Calculated properties

Formula; Symmetry; Case; Method; Remark; Result
cubic MgPd2Cu; Fm-3m, No. 225; (110) face, 8.6 Å thick film; PBEsol; doubtful; electron work function 4.44 eV
YNbO4; P2/c; (010) surface, 5.4 Å film; LDA; -; EA 3.26 eV
tetragonal Pd3NiCu2; P4/mmm, No. 123; (110) face, 8.3 Å thick film; HISS; doubtful: the cells may be in different spin or electronic states, so their differences needn't come from the stated change; "electronic DOS in a window of about ±0.2 eV centered on the Fermi energy 0.152 states/eV per atom; spin polarization near EF -30.88 %; maximum site-projected spin moment 1.628 μB"
Al2PSb; I-42d; Se substituting for Sb, 1 in 10; r2SCAN; doubtful; substitution energy E_sub -0.18 eV
trigonal WTiSi2C4; P3m1, No. 156; (11-20) face, 6.3 Å thick film; r2SCAN; -; calculated electronic band gap 0.24 eV
Rb2OsO2F4; C2/m; neutral Rb vacancy, 36-atom cell; PBEsol; doubtful; "net spin magnetization integrated over the cell 0.147 μB; maximum site-projected spin moment 0.135 μB"
tetragonal In4SbSe3; I4/mmm, No. 139; (100) face, 8.8 Å thick film; r2SCAN+D3(BJ); -; electron work function 4.24 eV
tetragonal ScNbGe; P4/nmm, No. 129; (001) face, 14.8 Å thick film; PBEsol; -; surface energy σ 1.17 J m-2
triclinic In2Ga2Al2AsSb5; P1, No. 1; -; r2SCAN; -; average electron effective mass 0.05 mₑ
monoclinic Nb3Rh7; C2/m, No. 12; -; r2SCAN; -; minimum distance between any two atoms 2.643 Å
hexagonal MgLaCu2; P63/mmc, No. 194; (10-10) face, 4.0 Å thick film; PBEsol; -; surface energy σ 1.30 J m-2
Zr4S7Se; -; sheet; r2SCAN; -; "lattice parameter a 7.413 Å; thickness d from the bottommost to the topmost atom 3.057 Å"
2H-TaS2; -; Te incorporated on the S sublattice, 1 of 16 replaced; LDA; doubtful: it includes the strain energy of another functional's geometry; substitution energy E_sub 1.42 eV
Sc2PBi; R3m; (11-20) surface, 7.4 Å film; PET-OMAD-S (machine-learned potential); -; surface energy σ 1.20 J m-2
Fr2ThI6; P-3m1; (10-10) surface, 7.3 Å film; TASK; -; EA 1.94 eV
monoclinic Cd2Hg2ZnS5; Cm, No. 8; -; r2SCAN; -; average electron effective mass 0.11 mₑ
cubic Ti6InBi; Pm-3, No. 200; neutral Bi antisite on the Ti site, supercell size: 32 atoms; HSE06; -; electronic DOS in a window of about ±0.4 eV centered on the Fermi energy 0.928 states/eV per atom
cubic NiAl7; Fm-3m, No. 225; neutral Ni vacancy, supercell size: 64 atoms; PBEsol; doubtful; electronic DOS in a window of about ±0.4 eV centered on the Fermi energy 0.453 states/eV per atom
tetragonal La2Fe2O3S2; I4/mmm, No. 139; (100) face, 7.9 Å thick film; SevenNet-0 (machine-learned potential); -; surface energy σ 0.79 J m-2
TaWGe; P31m; V substituting for Ta, 1 in 9; r2SCAN+SOC; doubtful: it includes the strain energy of another functional's geometry; substitution energy E_sub 0.58 eV
Ca2PdAu; P4/mmm; neutral H interstitial, 32-atom cell; r2SCAN; -; electronic DOS in a window of about ±0.4 eV centered on the Fermi energy 0.447 states/eV per atom
tetragonal IrCoPtAl; P4mm, No. 99; (110) face, 5.9 Å thick film; r2SCAN; -; surface energy σ 2.09 J m-2
orthorhombic In5P2Sb3; Immm, No. 71; (010) face, 5.8 Å thick film; r2SCAN; -; electronic DOS in a window of about ±0.2 eV centered on the Fermi energy 0.541 states/eV per atom
monoclinic HfWS2Te2; Cm, No. 8; -; MS-PBEl; -; electronic DOS in a window of about ±0.4 eV centered on the Fermi energy 0.397 states/eV per atom
tetragonal Ga4AsP2Bi; P-42m, No. 111; -; GFN1-xTB (tight binding); -; cell volume per atom 26.3 Å^3/atom
NaBa3SbO6; R-3c; -; r2SCAN; -; "lattice parameter a 10.28 Å; lattice constant c 11.95 Å"
B2S2O9; C2; sheet, 1 layer; r2SCAN+D3(BJ); -; EA 1.93 eV
monoclinic Y3RhNi; P21/m, No. 11; -; PBEsol; without LO-TO splitting; highest optical phonon frequency at Γ 231 1/cm
tetragonal Mn2FeGa; P4/mmm, No. 123; neutral Ga vacancy, supercell size: 32 atoms; PBEsol; -; "average outward displacement of the defect's nearest neighbors -0.067 Å; largest displacement of a host atom 0.125 Å"
Ba2BiSbO6; C2/m; (010) surface, 9.0 Å film; LDA; -; EA 4.05 eV
trigonal InSnSb; P3m1, No. 156; (11-20) face, 6.4 Å thick film; HISS+SOC; doubtful; electron work function 4.05 eV
NbB2; P-3m1; O substituting for B, 1 in 36; r2SCAN; doubtful: a label or description may not fit the structure that was computed; mean dopant–neighbour distance over the 3 closest atoms 1.984 Å